Simulation summary

PdAuIn3 (P2/m) | N12 | electronic DOS in a window of about ±0.2 eV centered on the Fermi energy: 0.294 states/eV per atom
rock-salt CdTe (Fm-3m), +1.6% uniaxial strain along [001] | PBEsol | electronic DOS in a window of about ±0.2 eV centered on the Fermi energy: 0.460 states/eV per atom | mean Fermi velocity ⟨v_F⟩: 5.948 10⁵ m/s | strain energy per atom: 1.494 meV atom⁻¹ | uniaxial stress (+ tensile, − compressive): 1.167 GPa
Fe5Co2Ni (I4/mmm) | BEEF-vdW | electronic DOS in a window of about ±0.2 eV centered on the Fermi energy: 0.849 states/eV per atom | spin polarization near the Fermi level: -64.92 % | max. atomic spin moment m_s: 2.714 μB
Al3S2 (R-3m) | PBEsol | electronic DOS in a window of about ±0.2 eV centered on the Fermi energy: 0.381 states/eV per atom
LuZr4In (Cmmm) | PBEsol | electronic DOS in a window of about ±0.2 eV centered on the Fermi energy: 1.160 states/eV per atom | isotropic shear modulus μ (Hill approximation): 29.54 GPa | Hill-averaged Young's modulus: 79.28 GPa | VRH Poisson's ratio: 0.342 | longitudinal acoustic velocity (polycrystalline average): 3.922 km/s | polycrystalline transverse sound velocity: 1.923 km/s
RuRh2Al3 (P-3m1) | rev-vdW-DF2 | electronic DOS in a window of about ±0.2 eV centered on the Fermi energy: 0.197 states/eV per atom
NbPt2Al (Fm-3m) | LDA | electronic DOS in a window of about ±0.2 eV centered on the Fermi energy: 0.783 states/eV per atom | mean Fermi velocity ⟨v_F⟩: 4.474 10⁵ m/s
Pd2Ge (P4/nmm), +2.4% biaxial strain in the (001) plane, other dimensions held | PBEsol | electronic DOS in a window of about ±0.2 eV centered on the Fermi energy: 0.200 states/eV per atom | strain energy per atom: 17.85 meV atom⁻¹ | average in-plane stress (σ_xx + σ_yy)/2 (tensile > 0): 7.501 GPa
CoCu (Pm-3m) | MS-B86bl | electronic DOS in a window of about ±0.2 eV centered on the Fermi energy: 0.910 states/eV per atom | mean Fermi velocity ⟨v_F⟩: 3.454 10⁵ m/s | spin polarization near the Fermi level: -63.60 % | max. atomic spin moment m_s: 1.730 μB
BSe (Fm-3m) | LDA | electronic DOS in a window of about ±0.2 eV centered on the Fermi energy: 0.264 states/eV per atom | mean Fermi velocity ⟨v_F⟩: 14.51 10⁵ m/s | E − E(R3m): 987.6 meV atom⁻¹
CrMoCN (P3m1), +2% biaxial strain in the (0001) plane | WC | electronic DOS in a window of about ±0.2 eV centered on the Fermi energy: 0.514 states/eV per atom | mean Fermi velocity ⟨v_F⟩: 3.919 10⁵ m/s
Zr5Si4 (R-3m), +2.25% biaxial strain in the (0001) plane, other dimensions held | WC | electronic DOS in a window of about ±0.2 eV centered on the Fermi energy: 0.377 states/eV per atom